Relaxed structures from a DFT study of these cases:
- a Si dangling bond (backed by three Si, a centre of the Pb family) with added H near the interface of HfO2/SiO2 on Si(110)
- a Si dangling bond (backed by three Si, a centre of the Pb family) near the interface of HfO2/SiO2 on Si(110)

They can include metastable forms and reference structures, such as a clean host or a free molecule. Learned potentials proposed many of the starting structures, and made any amorphous part.

A periodic cell (H4Hf34O130Si122), relaxed in r2SCAN:
290
Lattice="10.8885 0 0 0 11.549 0 -0.6497 0.8591 35.8661" pbc="T T T"
Si 8.46 6.326 0.063
Si 6.702 3.822 0.201
Si 2.401 5.892 0.175
Si 6.865 8.055 0.234
Si 1.224 7.971 0.313
Si 2.603 9.89 0.259
Si 7.968 10.099 0.332
Si 2.6 2.102 0.435
Si 6.516 0.366 0.486
Si 8.124 2.025 0.462
Si 1.162 3.937 0.528
Si 1.243 0.221 0.571
Si 3.976 5.998 2.042
Si 5.395 7.921 2.128
Si 5.396 4.097 2.197
Si 9.459 6.029 2.206
Si 3.961 9.813 2.209
Si 3.978 2.202 2.323
Si 10.798 7.979 2.287
Si 9.37 9.891 2.269
Si 5.231 0.23 2.383
Si 9.448 2.126 2.38
Si 10.749 4.064 2.427
Si 10.788 0.204 2.455
Si 2.642 6.012 4.086
Si 8.069 6.016 4.128
Si 6.667 7.907 4.131
Si 6.683 0.21 4.229
Si 8.02 2.146 4.234
Si 2.597 2.181 4.231
Si 6.7 4.1 4.164
Si 1.254 7.926 4.208
Si 2.632 9.821 4.184
Si 8.03 9.829 4.201
Si 1.299 0.212 4.287
Si 1.258 4.106 4.287
Si 5.325 0.224 6.138
Si 10.768 0.214 6.143
Si 3.981 2.162 6.129
Si 5.337 4.09 6.094
Si 3.955 5.999 6.074
Si 9.4 6.006 6.089
Si -0.105 7.913 6.135
Si 5.326 7.908 6.072
Si 3.985 9.836 6.119
Si 9.402 9.831 6.131
Si 9.41 2.152 6.155
Si 10.769 4.09 6.199
Si 1.265 0.213 8.02
Si 6.677 4.072 8.035
Si 8.033 6.003 8.009
Si 6.65 7.906 8.011
Si 6.674 0.225 8.059
Si 2.615 2.152 8.051
Si 8.043 2.151 8.089
Si 1.246 4.069 8.128
Si 2.618 5.982 8.052
Si 1.264 7.92 8.055
Si 2.623 9.84 8.056
Si 8.016 9.827 8.053
Si 9.447 6.013 9.889
Si 5.284 7.901 9.938
Si -0.155 11.745 9.862
Si 9.438 2.14 10.008
Si 3.927 2.155 10.008
Si 5.346 4.044 9.988
Si 3.951 5.947 10.021
Si -0.102 7.934 9.966
Si 3.945 9.843 10.027
Si 9.385 9.832 9.973
Si 5.305 11.77 9.975
Si -0.127 4.089 10.062
Si 2.396 2.184 11.839
Si 6.881 4.033 11.805
Si 8.118 6.008 11.786
Si 6.729 7.889 11.774
Si 1.15 11.746 11.753
Si 1.274 7.884 11.882
Si 8.062 9.834 11.941
Si 6.699 11.784 11.86
Si 8.142 2.07 11.981
Si 2.576 5.954 11.981
Si 2.555 9.86 11.974
Si 1.056 4.084 12.126
Si 5.395 4.107 13.535
Si 5.179 0.453 13.616
Si 3.852 2.352 13.593
Si 5.406 8.012 13.676
Si -0.105 11.715 13.707
Si 4.091 6.015 13.801
Si 9.306 6.003 13.798
Si -0.048 7.788 13.792
Si 9.513 9.692 13.85
Si 4.129 9.936 13.76
Si 9.247 1.9 14.124
Si 10.465 3.997 14.16
O 1.26 11.846 14.681
H 5.889 0.744 14.864
H 8.305 6.224 14.881
O 6.387 8.324 14.958
O 3.293 2.791 15.12
O 5.642 3.958 15.209
O 0.854 7.797 15.203
O 3.517 5.486 15.291
O 8.777 9.339 15.294
O 8.261 1.477 15.409
O 3.884 9.72 15.389
O 0.264 4.236 15.672
Si 4.111 4.038 15.846
Si 7.291 9.228 15.938
O 6.852 10.787 16.102
Si 1.257 11.529 16.255
O 0.435 10.143 16.403
Si 7.618 0.581 16.628
Si 0.934 8.614 16.588
Si 3.457 9.915 16.914
O 0.492 1.145 17.009
O 2.699 11.351 16.953
Si -0.135 4.497 17.208
O 2.434 8.677 17.201
O 4.038 3.923 17.436
O 9.4 5.386 17.36
O 7.195 8.494 17.36
O 6.529 1.41 17.526
O -0.037 8.008 17.702
O 8.782 11.64 17.651
O 10.395 3.159 18.039
O 1.054 5.239 18.024
O 4.537 9.927 18.122
Si 0.456 1.918 18.404
O 7.039 5.878 18.64
Si 8.63 5.751 18.714
O 1.915 2.308 19.011
Si 6.497 1.792 19.112
O 8.972 7.326 19.169
Hf 6.837 7.928 19.187
Hf 3.631 3.705 19.349
Si 10.472 7.994 19.252
O 7.295 3.154 19.353
Hf 9.099 11.12 19.51
O -0.128 1.003 19.645
Si 1.233 5.531 19.632
O 4.984 2.049 19.745
O 4.756 7.896 19.668
Si 4.213 9.474 19.669
O 2.82 5.571 19.866
O 7.694 9.61 19.902
O 7.234 0.598 19.978
O 0.566 6.97 20.02
O 10.364 9.435 19.983
O 8.981 4.981 20.098
O 2.712 9.788 20.124
O 0.56 4.348 20.5
O 5.004 4.767 20.5
Hf 6.979 4.542 20.733
O 5.206 10.108 20.775
O 6.683 6.711 21.017
Hf 1.583 1.463 21.08
O 2.972 2.952 21.143
Hf 4.459 6.623 21.417
O 9.013 11.284 21.548
Hf 6.889 10.757 21.628
O 3.149 12.021 21.784
Hf 10.07 4.649 21.94
Hf 4.564 2.096 21.983
O 3.056 7.949 22.021
O 0.697 11.191 22.001
O 6.363 3.052 22.067
O 9.517 7.435 22.106
Hf 2.458 9.986 22.137
Hf 9.966 9.421 22.248
O 8.048 5.015 22.539
O 7.767 9.201 22.62
O 5.627 12.003 22.637
O 9.417 2.864 22.7
O 0.985 2.151 22.839
O 3.373 5.56 22.802
Hf 7.705 7.112 22.825
O 0.491 5.538 23.012
O 0.919 8.771 22.956
O 5.574 7.383 23.107
Hf 10.106 0.865 23.244
Hf 1.753 6.971 23.465
O 3.73 2.865 23.733
Hf 7.548 2.896 23.761
O 3.747 10.01 23.756
O 8.195 0.958 23.887
O 9.765 10.479 23.911
O 5.948 4.663 24.455
Hf 3.982 4.808 24.533
Hf 4.844 8.479 24.62
O 6.243 10.117 24.633
Hf 4.918 11.669 24.581
O 6.023 1.854 24.817
Hf 1.86 2.28 24.756
O 8.3 6.708 24.768
O 3.295 7.113 24.845
O 0.14 1.143 25.032
O 3.075 0.758 25.266
O 2.04 4.262 25.267
O 0.642 6.796 25.384
Hf 8.231 10.519 25.42
O 7.932 3.503 25.656
Hf 7.111 5.428 26.029
O 5.826 7.069 26.007
O 9.66 9.199 26.018
Hf 9.752 7.32 26.145
O 8.83 12.014 26.49
O 3.859 5.388 26.645
O 4.453 9.219 26.59
O 5.197 11.78 26.634
Hf 6.43 2.306 26.758
Hf 1.703 5.64 26.807
O 1.552 2.051 26.907
O 7.315 9.829 27.092
Hf -0.158 12.057 27.072
O 4.382 2.537 27.206
Hf 3.2 0.792 27.425
O 6.217 4.234 27.424
O 8.526 6.13 27.352
O 1.678 10.834 27.383
Hf 4.399 7.326 27.454
O 0.09 4.676 27.592
O 2.383 7.51 27.615
Hf 5.657 10.197 27.92
O -0.206 7.432 28.031
Hf 1.075 9.031 28.27
Hf 4.365 4.171 28.407
O 6.815 1.495 28.494
O -0.481 1.756 28.495
O 2.42 4.533 28.479
O 10.333 10.405 28.515
Hf 0.988 3.04 28.74
O 5.233 8.507 28.95
Hf 9.711 5.698 29.016
O 4.879 6.049 29.017
O 4.245 11.431 29.021
O 2.587 1.826 29.283
O 8.195 4.619 29.744
O 8.068 11.236 29.768
Si 9.551 10.625 29.928
Si 7.306 1.1 29.973
O 0.155 4.395 30.145
O 1.692 8.991 30.078
O 4.691 3.276 30.275
Hf 4.092 1.144 30.593
O 8.313 2.178 30.602
Hf 5.295 7.209 30.634
O 9.342 9.221 30.632
O 9.624 6.734 30.71
O -0.367 11.543 30.835
O 6.014 0.885 30.911
O 7.15 7.666 30.981
Si 8.13 3.716 31.074
Si 8.71 7.91 31.312
O 3.879 8.298 31.409
Si 2.293 8.489 31.511
O 0.459 2.368 31.602
Si 0.012 3.934 31.711
Si 5.167 4.002 31.696
O 4.812 5.551 31.701
O 6.756 3.844 31.91
O 1.561 7.105 31.928
Si -0.158 0.94 32.106
O 9.345 4.054 32.116
O 3.329 11.747 32.124
O 4.372 2.994 32.735
O 1.007 4.709 32.712
O 1.951 9.538 32.68
O 9.333 1.126 32.893
O 8.749 8.182 32.918
Si 2.3 11.039 33.146
O 0.916 11.862 33.118
Si 1.137 6.252 33.224
O -0.325 6.619 33.818
Si 9.476 7.734 34.278
Si 4.278 2.895 34.366
O 2.21 6.48 34.441
Si 9.013 1.16 34.467
O 2.791 10.955 34.7
O 2.732 2.88 34.834
O 5.029 1.574 34.942
O 8.182 2.495 34.869
O 4.97 4.25 34.92
H 5.358 8.814 34.879
O 8.229 11.343 34.868
O -0.555 8.953 34.956
O -0.472 1.265 35.22
H -0.466 4.611 35.284
O 6.838 5.952 35.428
